First-principles data

MoZnSr2O6 (space group No. 87) / r²SCAN / density: 5.79 g/cm³ / energy above competing phases: 2 meV/atom / cohesive energy: 5.35 eV/atom